Q: What does rev-vdW-DF2 give for C2_ad on the mixed Ni–Si termination of NiSi(111) already covered by Si adatoms at an areal density of 13.0 nm⁻² (slab area 1.16 × 10⁻¹⁴ cm² per cell) (remark: the surface itself rearranges)?
A: The smallest bond length between C of the adsorbate and Si of the surface is 1.83 Å and the carbon–carbon bond length in the adsorbate is 1.38 Å.

Task: estimate the DFT (r2SCAN) result for a Zn atom (bonded to 5 O; to 4 O without the defect; 3.77 Å from the defect) at interstitial H (charge -1; as a hydroxyl; nearest metals Zn at 2.3 Å, In at 2.5 Å, Zn at 2.5 Å, In at 2.6 Å and Ga at 2.7 Å) in amorphous In-Ga-Zn oxide (In:Ga:Zn = 2:1:2) (remark: not checked against measurements; a learned potential made the glass; it may ionize in a larger cell; metals trap two of the electrons, and in HSE06 such forms are almost never as stable as charge +1; includes a lasting rearrangement of the glass; without the cell's charged background, about 0.2 eV higher per unit of positive charge; with the core hole its sign may differ).
Answer: ΔE_B(Zn 1s, initial state) with respect to the pristine-film Zn average -0.07 eV and Zn 1s binding energy shift in the initial-state approximation, relative to the same atom without the defect -0.18 eV

Q: What does r2SCAN-D4//ωB97X-D3(BJ) give for the gas-phase dissociative electron attachment e⁻ + GaMe2(iPr) → GaMe2⁻ + iPr (remark: not checked against measurements)?
A: The minimum energy thermochemically required for the reaction at 0 K is 1.64 eV.

Q: What does ωB97M-V/SMD//B3LYP-D4 give for the B(OH)F-OSi(OH)3 + F⁻ reaction in water (B-O cleavage, borosilicate glass cluster model) (with 3 extra explicit water molecules and 1 M etchant, via an associative route) (remark: this method missed its lab check; no saddle was found, so a constrained structure stands in for it)?
A: The G(TS2) − G(separated reactants) for the B–O bond-breaking step at 25 °C is 63.0 kJ mol⁻¹.

Task: estimate the r2SCAN+rVV10 result for imidazole adsorbed on β-Si3N4(0001) with 6.0 F and 6.0 NH per nm² (molecular adsorption, coverage 0.67 nm⁻²) (remark: not checked against measurements).
Answer: E_slab+ads − E_slab − E_ads,free -0.59 eV

Task: estimate the HSE06 + one-dimensional multiphonon theory result for a copper-on-indium substitution in bixbyite In2O3 (6-fold O-coordinated In site, mean distance 2.18 Å, total magnetic moment 2 μB for q = 0 and 1 μB for q = -1, metastable configuration for q = -1) (remark: the host also self-traps holes; from an extrapolated curve; other routes probably dominate; such values missed their lab check badly, and real capture can be far faster).
Answer: hole capture cross section by direct multiphonon emission at 300 K for the defect in charge state -1 1.2e-16 cm², hole capture cross section by direct multiphonon emission at 150 K for the defect in charge state -1 5.7e-17 cm², hole capture cross section by direct multiphonon emission at 450 K for the defect in charge state -1 2.7e-16 cm², direct multiphonon rate coefficient for hole capture at T = 300 K into the defect with initial charge q = -1 6.3e-10 cm³/s and thermal activation energy of σ_p near 300 K, hole capture by the defect in charge state -1 0.05 eV

Task: estimate the a collision-limit estimate on r2SCAN-D4//PBE0-D3(BJ) result for the gas-phase reaction WF5(NHtBu) → WF5 + NHtBu (remark: not checked against measurements).
Answer: log10 of an upper bound on the high-pressure rate constant in s⁻¹ at 200 °C -15.6, log10 of an upper bound on the high-pressure rate constant in s⁻¹ at 300 °C -9.2 and log10 of an upper bound on the high-pressure rate constant in s⁻¹ at 400 °C -4.8

Task: estimate the ωB97M-V/SMD//B3LYP-D4 result for the fourth intermediate in the aqueous cleavage of the Si-N bond of Si(NH2)3-N(SiH3)2 (a cluster model of silicon nitride) by H2SO4 (3 further explicit waters, etchant at 1 mol/L, its parts already together, associative path; at this point: adduct).
Answer: WBI of the Si–N bond to the leaving group 0.63, IAO charge on the central Si atom 1.71 e and IAO charge q(N) of the leaving atom -1.32 e

Task: estimate the DFT (r2SCAN) result for Ir on Ga's site in InGaZnO4 (P2/m) (with its cations ordered, net spin 1 μB at charge +3 and 0 μB at charge +2) (remark: one charge would lose its carrier to a band; such barriers missed their lab check, and real ones can be far lower).
Answer: classical e⁻ capture barrier (CCD curve crossing, q_initial = +3) 0.80 eV and classical barrier for hole capture at charge state +2 (configuration-coordinate diagram) 0.46 eV

Task: estimate the a mean-field microkinetic model on RPBE//rev-vdW-DF2 (worse than guessing on published processes) result for thermal ALD of Al3Ti on Al-terminated Al3Ti(110) from TiCpCl3, then AlH(CH3)2 (doses: 10 Pa for 2 s then 100 Pa for 10 s, with 5 s purges) (remark: this model missed its lab check; the model has no sink for the precursor's carbon, so any that stays limits growth; the cycles deposit an excess of the co-reactant's metal; the co-reactant alone keeps depositing its own metal).
Answer: net Al growth per cycle at 100 °C 530 atoms/nm² and net Ti growth per cycle at 100 °C 0.00 atoms/nm²

Q: What does r2SCAN+rVV10 give for CHF3/α-cristobalite SiO2(101) with 4.9 Si–CH3 nm⁻² (molecular adsorption, coverage 0.61 nm⁻²)?
A: The slab deformation energy is 0.02 eV, the molecular deformation energy on adsorption is 0.01 eV, the adsorbate-surface interaction energy E_int at the adsorbed geometry is -0.31 eV, the nonlocal dispersion component of E_ads is -0.15 eV, the change in zero-point vibrational energy on adsorption is 0.02 eV and the highest normal-mode wavenumber of the adsorbate in the harmonic approximation is 3142 cm⁻¹.

Task: estimate the ωB97M-V/SMD//B3LYP-D4 result for the second intermediate in the aqueous cleavage of the Si-Si bond of SiF-Si across the dimer of a nine-atom cage cut from Si(100) and capped with H (a cluster model of silicon) by HF2⁻ (3 further explicit waters, etchant at 1 mol/L, associative path; at this point: with the bond broken and a new group on the center).
Answer: IAO charge on the central Si atom 1.16 e and IAO charge q(Si) of the leaving atom -0.41 e

Q: What does r2SCAN+rVV10 give for the reaction RuCp2 → C10H9Ru* + H* (by C-H scission; RuCp2 = bis(cyclopentadienyl)ruthenium) on O-covered TiN(111) (1 ML O in the sites the next N layer would occupy), 1/3 of the O carrying H (0.93 nm² of surface per supercell) (remark: this method missed its lab check on barriers; a structure isn't fully relaxed)?
A: The activation energy from the adsorbed state is 3.69 eV and the transition-state energy relative to the separated reactants is 2.73 eV.

Task: estimate the DFT (r2SCAN) result for an oxygen-on-sulfur substitution complexed with an oxygen-on-sulfur substitution in 2H-MoS2 (2H polytype, at the measured lattice, charge 0, atom: Mo with 2 O at 2.06 Å and 4 S at 2.40 Å, 2.1 Å from the defect).
Answer: ground-state Bader charge of Mo 1.51 e and Bader charge difference Δq of Mo (defective minus pristine crystal) 0.25 e

Task: estimate the RPBE + transition-state theory with r2SCAN vibrations result for Hf2Si (I4/mcm, tetragonal) (0.2 atomic percent excess silicon) (remark: the same calculation in r2SCAN missed its lab check on diffusion in compounds; a lower path may exist).
Answer: activation energy for net-transport (non-tracer) diffusion of whole formula units in the basal plane at 300 °C 4.54 eV, log10 D of whole formula units (D in cm²/s, net transport, not tracer) at 100 °C, perpendicular to the c axis -62.5, log10 D of whole formula units (D in cm²/s, net transport, not tracer) at 300 °C, perpendicular to the c axis -41.1 and log10 D of whole formula units (D in cm²/s, net transport, not tracer) at 400 °C, perpendicular to the c axis -35.2

Q: What does PBE0-D3(BJ)//ωB97X-D3(BJ) give for the ligand-exchange pathway from Nb(CH3)3Cl2 + Si2H6 to NbH(CH3)2Cl2 + CH3SiH2SiH3 in the gas phase (remark: not checked against measurements)?
A: The ΔH‡ (298 K, singlet path, vs. separated reactants) is 95.1 kJ mol⁻¹.

Q: What does HSE06 + Boltzmann transport with a constant mean free path give for W2As3 (C2/m, monoclinic) (r2SCAN-relaxed structure, b < c < a) (remark: not checked against measurements)?
A: The relative resistivity change in a transverse magnetic field (orbital effect, averaged over three axes, B times mean free path of 100 T nm) is 1.9 %, the relative resistivity change in a transverse magnetic field (orbital effect, averaged over three axes, B times mean free path of 1000 T nm) is 68 %, the orbital magnetoresistance with field parallel to current (average of three axes, B times mean free path = 100 T nm) is 1.1 % and the orbital magnetoresistance with field parallel to current (average of three axes, B times mean free path = 1000 T nm) is 29 %.

Task: estimate the DFT (r2SCAN) result for an In atom (bonded to 5 O; to 6 O without the defect; 2.50 Å from the defect) at an O vacancy holding one H (charge +1; as H on metal; the missing O was bonded to 1 In and 2 Ga; nearest metals Ga at 1.9 Å, In at 2.5 Å, Ga at 2.9 Å, Ga at 2.9 Å and Ga at 3.3 Å) in amorphous indium gallium zinc oxide with an atomic ratio of In:Ga:Zn = 1:4:1 (remark: such values missed their lab check, which had only other elements; a learned potential made the glass).
Answer: indium-115 quadrupolar coupling C_Q 274 MHz and EFG asymmetry parameter η 0.27

Task: estimate the rev-vdW-DF2 result for POF3 on the (211) surface of rhodium (remark: some starts fell apart, so it may be short-lived).
Answer: smallest bond length between O of the adsorbate and Rh of the surface 2.06 Å, smallest bond length between P of the adsorbate and Rh of the surface 2.29 Å, adsorbate O–P bond length 1.78 Å and longest P-F bond length in the adsorbate 1.66 Å

Q: What does ωB97M-V/SMD//B3LYP-D4 give for the Si–Cl bond-breaking reaction in the aqueous acid hydrolysis of SiH3-Cl by H3O⁺ (with 3 extra explicit water molecules and 1 M etchant, via an associative route) (remark: this method missed its lab check; no saddle was found, so a constrained structure stands in for it; probably too high, as the hydronium must stay beside the bond)?
A: The relative Gibbs energy of TS1 (Si-O formation, 25 °C, separated reactants taken as zero) is 51.3 kJ mol⁻¹.

Q: What does PBEsol on rescaled r2SCAN geometries (VASP) give for substitutional N on the As site at the (111) intrinsic stacking fault in InAs (F-43m, cubic) (q = 0, with respect to the same defect in the bulk) (remark: not checked against measurements)?
A: The site energy at 0.4 Å from the fault center toward the anion face (hexagonal stacking) is -0.003 eV and the E_site at d = 3.1 Å from the fault center (cation-face side, hexagonal layer) is -0.008 eV.

Q: What does PBEsol ΔSCF on r2SCAN geometries give for C on N's site next to interstitial H in wurtzite AlN (P63mc) (charge 0, atom: N with 4 Al at 1.87 to 1.89 Å, 3.2 Å from the defect) (remark: such values missed their lab check)?
A: The N 1s core-level shift relative to the perfect crystal is -0.04 eV.

Task: estimate the r2SCAN-D4//ωB97X-D3(BJ) result for gaseous SbH3 (name: antimony trihydride) (remark: not checked against measurements; the ion is at best metastable).
Answer: EA_ad -0.48 eV and VDE (anion) 0.68 eV

Task: estimate the r2SCAN on r2SCAN+rVV10 geometries result for an F atom (bonded to B, and to Al of the surface; one of 2 alike) of intact adsorbed BF3 on non-crystalline Al2O3 carrying 7.2 fluorine atoms per nm² of surface (adsorbate coverage of 0.90 per nm²) (remark: one small patch, and a learned potential made the glass; the surface is metastable, as it has a lower form; a bond of the surface opens).
Answer: ground-state Bader charge of F -0.86 e, Bader charge on F in the core-hole state, including the charge of the hole -0.05 e, Bader electron gain ΔN of the adsorbate in response to core ionization (overestimates the transferred charge) 0.15 and CLS_max − CLS_min for F 1s over like atoms (initial state) 0.26 eV